First-principles data

| compound | symmetry | case | method | remark | result |
|---|---|---|---|---|---|
| a-InGaZnO (In:Ga:Zn = 4:1:1) | - | O atom (bonded to 1 In, 1 Ga and 1 Zn; 2.99 Å from the defect) at interstitial H (charge -1; as a hydroxyl; nearest metals In at 2.4 Å, Zn at 2.6 Å, In at 2.8 Å, In at 2.8 Å and In at 3.1 Å) | r2SCAN | not checked against measurements; a learned potential made the glass; metals trap two of the electrons, and in HSE06 such forms are almost never as stable as charge +1; includes a lasting rearrangement of the glass; without the cell's charged background, about 0.2 eV higher per unit of positive charge; with the core hole its sign may differ | O 1s BE shift (initial state only) vs. mean O BE of the defect-free film -0.46 eV; ΔE_B(O 1s, initial state) with respect to the same site in the defect-free cell -0.49 eV |
| gas-phase reaction Hf(N(CH3)2)4 + SiH(NH2)3 → HfH(N(CH3)2)3 + Si(NH2)3(N(CH3)2) | - | second reactant: a molecular model of a hydride on nitride; surface modeled: silicon nitride | r2SCAN-D4//ωB97X-D3(BJ) | not checked against measurements | enthalpy change of the reaction at 298 K 25.3 kJ/mol |
| Pt | Fm-3m | free-standing 0.23 nm thick (111) film, 1 atomic layer, 300 K, current along [1-21] | RPBE on rescaled PBEsol geometries | not checked against measurements | ballistic conductance per unit width G/W 7.30 G₀/nm; specific ballistic conductance G_b/A 2.45 ×10¹⁵ S/m²; ballistic conductance per area normalized to the bulk value 1.20; σ/σ_bulk in the constant relaxation time approximation with τ = τ_bulk 1.83 |
| Si (elemental silicon) | - | Ge-vacancy complex, charge -1, spin 3/2, about C3v symmetry, nucleus: Si with 4 Si at 2.36 to 2.37 Å, 2.36 Å from the atom with the most spin, mean of 6 alike | HSE06 | the ground state is unsure; the isotropic part lacks core polarization | ²⁹Si principal hyperfine coupling constant (smallest in magnitude) -2.20 MHz; middle principal silicon-29 HFC value by magnitude -2.77 MHz; largest-magnitude principal value of the ²⁹Si hyperfine tensor -6.38 MHz |
| SiO2(101) surface (α-cristobalite) bearing 4.9 OH/nm² as single silanols | - | reaction O-Hf(C5H5)(NMe2)2* + HCOOH → O-Hf(C5H5)(NMe2)(O2CH)* + HNMe2 (co-reactant's ligand exchange; following O-H* + HfCp(NMe2)3 → O-Hf(C5H5)(NMe2)2* + HNMe2; the grafted Hf is bonded to one O of the surface), cell cross-section 1.63 nm² parallel to the surface | transition-state theory on ωB97M-V//r2SCAN+rVV10 | r2SCAN+rVV10 missed its lab check on barriers | log10 of the surface reaction rate constant in s⁻¹, starting from the adsorbed state, at 400 °C 11.6 |
| the gas-phase dissociative ionization e⁻ + Mg(EtCp)2 → Mg(EtCp) + EtCp⁺ + 2 e⁻ | - | - | r2SCAN-D4//ωB97X-D3(BJ) | not checked against measurements; a ground state's spin is unsure | minimum energy thermochemically required for the reaction at 0 K 10.99 eV |
| amorphous Si3N4 (NH2: 4.3 nm⁻², NH: 4.3 nm⁻²) | - | C atom (bonded to 2 H, N and C) of intact adsorbed BuNH2, 0.86 nm⁻² coverage | HSE06 ΔSCF on r2SCAN+rVV10 geometries | not checked against measurements; one small patch, and a learned potential made the glass; the surface is metastable, as it has a lower form; a bond of the surface opens | core-level C 1s binding-energy shift (relative to C bonded to 2 H, N and C in gaseous BuNH2) -0.19 eV |
| AsF2 + Cl⁻ channel of DEA to gaseous AsF2Cl | - | - | PBE0-D3(BJ)//ωB97X-D3(BJ) | not checked against measurements | minimum energy thermochemically required for the reaction at 0 K -0.05 eV |
| dissociative electron ionisation of an isolated MoCl(NH2) molecule giving neutral Mo(NH2), Cl⁺ and 2 outgoing electrons | - | - | PBE0-D3(BJ)//ωB97X-D3(BJ) | not checked against measurements; a structure keeps a stray imaginary mode | minimum energy thermochemically required for the reaction at 0 K 17.39 eV |
| amorphous MoO3 with 4.1 OH per nm² (a model of molybdenum's native oxide) | - | reaction butanal → C4H7O* + H* (by C-H scission), 1.46 nm² cell, gas at 10 Pa | transition-state theory on r2SCAN+rVV10 | this method missed its lab check on sticking probabilities; from a constrained structure, not a true saddle; its electronic state is in doubt; one patch of a glass that a learned potential made; with estimated vibrations | log₁₀ of the Arrhenius prefactor for the surface reaction starting from the adsorbed state, in s⁻¹, at 250 °C 11.8; log10 of the forward rate constant from the adsorbed state (s⁻¹) at 250 °C -9.4 |
| bare Mo(110) versus 4H-SiC(0001), with one OH on each top Si atom | - | initial uptake of MoF6 with no inhibitor, precursor pressure at the surface 10 Pa | transition-state theory on optB88-vdW//r2SCAN+rVV10 (no better than guessing on published processes) | r2SCAN+rVV10 missed its lab check on sticking probabilities; first steps on ideal surfaces, not a film's selectivity; this approach missed its lab check on selectivity; uptake on Mo(110) may be too high; uptake on hydroxylated SiC may be too high | log10(rate on Mo(110) / rate on hydroxylated SiC) at 250 °C 5.0; log10(rate on Mo(110) / rate on hydroxylated SiC) at 400 °C 4.9; log10(rate on Mo(110) / rate on hydroxylated SiC) at 550 °C 4.8 |
| substrate-free HfO2 film with a thickness of 6 cation layers, cut parallel to the (010) plane of the polar Pca21 crystal | - | c as the polar axis, uptake of 3 H2O per surface in a 26 Å² cell | one-shot HSE06 on r2SCAN+rVV10 orbitals and geometries | the same calculation in r2SCAN+rVV10 missed its lab check | surface energy σ (mean of both faces, relative to the crystal and free H2O at 0 K) -0.33 J/m^2; adsorption energy per H2O relative to the bare film (negative if favorable) -1.241 eV |
| a-InGaZnO (In:Ga:Zn = 1:2:1) | - | O atom (neighbours Zn at 1.99 Å (which has 5 O), In at 2.07 Å (5 O), In at 2.10 Å (6 O); 3.23 Å from the defect) at an O vacancy (charge +1; the missing O was bonded to 1 In and 2 Ga; nearest metals Ga at 1.7 Å, In at 2.0 Å, Ga at 2.4 Å, Zn at 2.7 Å and Ga at 3.6 Å) | LAK on r2SCAN geometries | not checked against measurements; a learned potential made the glass; this form is never the stable one in HSE06 | ¹⁷O isotropic hyperfine coupling constant -26.7 MHz; principal ¹⁷O hyperfine coupling constant of smallest magnitude -18.5 MHz; ¹⁷O HFC tensor principal value of intermediate magnitude -18.7 MHz; ¹⁷O hyperfine principal value (largest in magnitude) -43.0 MHz |
| Ge(001)-(2×1) surface covered with adsorbed hydrogen | - | band of the antisymmetric Ge-H stretch of GeH2 bonded to two Ge (2 modes per cell) at the reacting site before the step H* + H* → H2(g) (with both atoms from the first of two neighbouring top atoms that aren't dimerised (GeH-H and GeH-H); each site atom also has an outer H), cell covering 2.6 square nanometres | r2SCAN+rVV10 | - | mean harmonic wavenumber weighted by IR intensity 2097 cm⁻¹; anharmonic frequency (Morse estimate) 2017 cm⁻¹; harmonic frequency with H replaced by D 1495 cm⁻¹ |
| GaP (gallium monophosphide) | - | substitutional Ru impurity at the Ga site, M_tot = 1 μ_B at q = 0, M_tot = 2 μ_B at q = -1 | r2SCAN | the spin is unsure; this method missed its lab check | (-/0) defect level above the top of the valence band 1.18 eV; (-/0) defect level below the bottom of the conduction band 0.66 eV |
| the gas-phase dissociative electron attachment e⁻ + IrOCl2 → IrOCl + Cl⁻ | - | - | B2GP-PLYP-D3(BJ)//ωB97X-D3(BJ) | not checked against measurements | minimum energy thermochemically required for the reaction at 0 K -0.61 eV |
| rutile-structured TiO2 with Y-for-Ti and Cl-for-O substitutions (2 and 2, respectively, per 8-f.u. supercell) | - | lowest arrangement found, stress-free, space group Imma | r2SCAN+rVV10 | not checked against measurements | average Ti bond length 1.927 Å; shortest nearest-neighbour bond length at Ti sites 1.802 Å; effective coordination number of Ti 4.9; maximum Ti displacement from the ideal position 0.52 Å; average Y bond length 2.254 Å; shortest nearest-neighbour bond length at Y sites 2.212 Å |
| gas-phase reaction Rh(C2H4)2(acac) → Rh(C2H4)2 + acac | - | acac: acetylacetonate | r2SCAN-D4//PBE0-D3(BJ) | not checked against measurements | reaction enthalpy Δ_rH at T = 298 K 374.9 kJ/mol |
| coherent rutile TiO2/SiO2 multilayer with periodic (001) stacking | - | 3 then 3 cation planes per repeat, zero-stress cell, Amm2 (No. 38), axes as in ideal rutile, a ≤ b | LDA | not checked against measurements; undoped rutile TiO2 comes out much too soft | average polar displacement of Ti along a 0.113 Å; b component of the average Ti polar displacement 0.113 Å; mean Ti polar displacement ⟨u_c⟩ 0.000 Å |
| gaseous MoCl(CO)4⁺ | - | singlet, cation of: tetracarbonylchloromolybdenum | ωB97X-D3(BJ) | a ground state's spin is unsure | widest C–Mo–Cl angle 141 degrees |
| Si-terminated bare CoSi2(111) surface (outermost trilayer Si-Co-Si) | - | F atom (bonded to C; one of 3 alike) of intact adsorbed CF3COOH, 0.91 nm⁻² coverage | PBEsol ΔSCF on r2SCAN+rVV10 geometries | not checked against measurements; at best metastable, as a reacted form is lower | F 1s core-electron binding energy shift (ΔCEBE) relative to F bound to C in an isolated CF3COOH molecule once the adsorbate-free substrate's work function is added -1.52 eV |
| ScCl3⁻ formation from gaseous ScCl3(PH3) by electron-induced dipolar dissociation with loss of PH3⁺ | - | - | B2GP-PLYP-D3(BJ)//ωB97X-D3(BJ) | not checked against measurements | minimum energy thermochemically required for the reaction at 0 K 8.93 eV |
| thermal ALD of Ir on Ir(211) using CpIr(1,3-butadiene) and N2H4 | - | doses: 10 Pa for 2 s then 100 Pa for 10 s, with 5 s purges | a mean-field microkinetic model on rev-vdW-DF2 (worse than guessing on published processes) | this model missed its lab check; every site acts as a step edge in the model; the precursor already loosens a ligand as it lands; the model has no sink for the precursor's carbon, so any that stays limits growth; self-limited growth, with solid C favoured | net areal density of Ir atoms added per cycle at 100 °C 3.0 atoms/nm²; net areal density of Ir atoms added per cycle at 200 °C 0.23 atoms/nm² |
| single Sb atom on suspended single-layer 1H-MoTe2 with one V_Te in the top face | - | - | r2SCAN+rVV10 | not checked against measurements | permeation barrier through the sheet from the upper side, relative to the adsorption site where the atom lands 5.56 eV; E_b(bottom→top) through the sheet, referenced to the landing site 1.90 eV |
| porous low-k organosilicate glass (SiCOH) with two methyl groups per three Si atoms (simulated as Si27C18O45H54) | - | one H2 molecule, at the transition state in the bottleneck of one cell, centered 2.78 Å from the nearest atom of the unperturbed glass, shortest contact H···H 2.83 Å | r2SCAN+rVV10 | the glass is a bond-switching model; a lower path may be missing | largest harmonic wavenumber of the guest species with the host immobilized 4390 cm⁻¹; 2nd highest harmonic normal-mode frequency of the gas species with the glass network fixed 150 cm⁻¹ |
| hexagonal wurtzite AlN with 8.33% anion-site As doping | - | Al48N44As4 supercell, zero stress, monodomain | r2SCAN+rVV10 | not checked against measurements | piezoelectric coefficient e33 1.39 C/m2; piezoelectric coefficient e31 -0.45 C/m2; piezoelectric coefficient e15 -0.28 C/m2; piezoelectric stress constant e31,f of a clamped thin film -0.81 C/m2 |
| Mg at the Σ7 (321)/[-111] symmetric tilt GB in bcc Mo | - | solute replacing Mo at 2.0 Å from the GB plane, coverage of 1 atom per 0.93 nm² | r2SCAN | this method missed its lab check | solute segregation energy, referenced to a substitutional site in bulk Mo (negative values favour segregation) -0.09 eV |
| CaNi2Ge2 | I4/mmm | - | r2SCAN | not checked against measurements | percentage Ge s character of the projected density of states at the Fermi level 3 %; percentage Ge p character of the projected density of states at the Fermi level 34 % |
| amorphous-phase Ga2O3 | - | Ga atom (neighbours O at 1.87, 1.88, 2.09 and 2.10 Å; H at 1.62 Å; nearest metal Ga at 3.03 Å; 1.62 Å from the defect) at an O vacancy holding two H (charge 0; as two H on metals; the missing O was bonded to 3 Ga; nearest metals Ga at 1.8 Å, Ga at 1.8 Å, Ga at 2.5 Å, Ga at 3.1 Å and Ga at 3.5 Å) | HSE06 on r2SCAN geometries | such values missed their lab check; a learned potential made the glass; the sign means little, as η is near 1 | ⁷¹Ga quadrupole coupling C_Q (eQV_zz/h) 16.3 MHz; quadrupolar asymmetry parameter η_Q 0.93 |
| V_O near the a-Al2O3/a-SiO2 interface | - | 4.4 Å from interface 1 in a-Al2O3, coordinated by 3 Al | TASK | one site in one model; the same calculation in HSE06 missed its lab check | effective correlation energy U for defect charge q = -1 -0.34 eV |
| PH adsorbed on Si-terminated MnP-type RhSi(011) (axes b < a < c) | - | - | optB88-vdW//rev-vdW-DF2 | the same calculation in rev-vdW-DF2 missed its lab check | formation energy relative to PH3(g) and H2(g) -0.97 eV |
| gaseous TiCl(OMe)3 | - | name: chlorotrimethoxotitanium | ωB97M-V without VV10//ωB97X-D3(BJ) | - | net dipole moment 4.00 D |